Computed values

transition-state theory on r2SCAN+rVV10 (no better than guessing on published processes) predicts that the initial uptake of bis(acetylacetonato)dicarbonylruthenium with no inhibitor on bare Ru(0001) surface relative to amorphous SiO2 with 4.1 OH nm⁻² (precursor at 10 Pa) (remark: this method missed its lab check on sticking probabilities; first steps on ideal surfaces, not a film's selectivity; one patch of a glass that a learned potential made; the slab has a lower form; this approach missed its lab check on selectivity; uptake on Ru(0001) may be too high; uptake on SiO2 is rough) has a log10 of the uptake rate on Ru(0001) over that on SiO2 (250 °C) of 11.9 and a log10 of the uptake rate on Ru(0001) over that on SiO2 (350 °C) of 10.4.